First-principles data

RaCd2P2 in I4/mmm, neutral Cd vacancy, 25-atom cell by mBJ → computed widest gap near the Fermi level 1.165 eV, computed gap between filled and empty levels 0.000 eV
Cd4 S3 Se1 in P4̄m2, tetragonal by HISS → computed widest gap near the Fermi level 2.303 eV, computed gap between filled and empty levels 2.303 eV
Cd1 S2 Se1 Zn2 in Cm, monoclinic, neutral O at an interstitial site, 36-atom supercell by HSE06 → computed widest gap near the Fermi level 2.444 eV, computed gap between filled and empty levels 2.444 eV
Cu3 Ge5 K2 O14 in P1̄, triclinic, Pb substituting for Ge (site 3 of 3), sublattice concentration 1/5 by r2SCAN+rVV10 (remark: doubtful) → computed widest gap near the Fermi level 1.049 eV
chalcopyrite CdSnP2 in I-42d, Ga substituting for Sn, 1 in 10 by HSE06 → computed widest gap near the Fermi level 1.201 eV, computed gap between filled and empty levels 0.000 eV; vs measured: undoped CdSnP2 (I-42d): band gap 1.16 eV (300 K, reflectance spectra)
Mg1 S1 Se1 Zn1 in Pm, monoclinic, Ga substituting for Zn (next to 1 S and 3 Se), dopant: Ga, 25% by HLE17 → computed widest gap near the Fermi level 1.942 eV, computed gap between filled and empty levels 0.000 eV
Hg1 Mg2 S8 Zn5 in P3m1, trigonal, neutral S vacancy (site 2 of 8), 64-atom supercell by PBEsol → computed widest gap near the Fermi level 0.987 eV, computed gap between filled and empty levels 0.987 eV
ilmenite lithium niobate, Ni substituting for Li, sublattice concentration 1/8 by PBEsol → computed widest gap near the Fermi level 0.843 eV, computed gap between filled and empty levels 0.000 eV; vs measured: undoped LiNbO3 (trigonal, R3c): band gap 4.0 eV
Al2 Ga3 N2 P3 in Cm, monoclinic by MN15 → computed widest gap near the Fermi level 2.288 eV, computed gap between filled and empty levels 2.288 eV
K1 La2 O6 Ta1 in C2/m, monoclinic, Cl substituting for O (site 1 of 4), sublattice concentration 1/24 by r2SCAN0 → computed widest gap near the Fermi level 3.954 eV, computed gap between filled and empty levels 2.110 eV, net spin moment of the cell 1 μB, largest spin moment on one atom 0.050 μB
Cd2 Hg3 Se6 Zn1 in P3m1, trigonal, neutral antisite Se on the Hg sublattice (site 3 of 3), 36-atom supercell by HSEsol → computed widest gap near the Fermi level 0.790 eV, computed gap between filled and empty levels 0.790 eV
Al2 In4 P5 Sb1 in P1, triclinic, As substituting for P (site 5 of 5), sublattice concentration 1/10 by r2SCAN+rVV10 → computed widest gap near the Fermi level 0.897 eV, computed gap between filled and empty levels 0.897 eV